At the optB88-vdW//rev-vdW-DF2 level, CH3CHCH2 adsorbed on Ru(10-11) (remark: the same calculation in rev-vdW-DF2 missed its lab check) shows a binding energy to the surface (negative if bound) of -1.52 eV and a ΔE_form (ref. CH4(g) and H2(g)) of 1.28 eV.

According to RPBE-D3//r2SCAN+rVV10, HCl(ads) on a-SiO2, OH site density 4.1 /nm² (coverage 0.69 per nm², intact) (remark: the same calculation in r2SCAN+rVV10 missed its lab check; one small patch, and a learned potential made the glass; the surface is metastable, as it has a lower form) has a ΔE_ads (negative means binding) of -0.44 eV.

According to r2SCAN+rVV10, CO2 on Si(100)-(2×1) with each dimer atom capped by a single H (coverage 0.85 per nm², intact) (remark: not checked against measurements; at best metastable, as a reacted form is lower in r2SCAN+rVV10) has a ΔE_ads (negative means binding) of -0.18 eV.

At the rev-vdW-DF2//r2SCAN+rVV10 level, SiMe3(OEt) adsorbed on amorphous HfO2 with 6.7 OH per nm² (coverage 0.84 per nm², intact) (remark: not checked against measurements; one small patch, and a learned potential made the glass) shows a ΔE_ads (negative means binding) of -1.04 eV.

At the RPBE-D3//r2SCAN+rVV10 level, HF adsorbed on hydroxylated α-Al2O3(0001), with 15.3 bridging OH per nm² (coverage 0.73 per nm², intact) (remark: not checked against measurements) shows a ΔE_ads (negative means binding) of -0.84 eV.

At the RPBE-D3//r2SCAN+rVV10 level, CF4(ads) on β-Si3N4(0001), surface termination 6.0 NH2/nm² + 6.0 NH/nm² (coverage 0.67 per nm², intact) (remark: not checked against measurements) shows a ΔE_ads (negative means binding) of -0.12 eV.

According to r2SCAN+rVV10, V(NEtMe)4 adsorbed on bare Cu(111) (coverage 0.67 per nm², intact) (remark: this method missed its lab check) has a ΔE_ads (negative means binding) of -1.30 eV.

According to vdW-DF2, BuSH adsorbed on bare TiN(100) (coverage 0.86 per nm², intact) (remark: the same calculation in r2SCAN+rVV10 missed its lab check) has a ΔE_ads (negative means binding) of -0.79 eV.